Simulation summary

Task: estimate the PET-MAD-S 1.6+D3(BJ) (machine-learned potential) result for sodium silver selenide (NaAgSe) in P4/nmm.
Answer: volume 22.8 Å³ per atom

Q: What does r2SCAN meta-GGA give for Nb2WCN2 in Ima2 (remark: doubtful: it includes the strain energy of another functional's geometry)?
A: The energy relative to the Amm2 order is 5.519 meV/atom.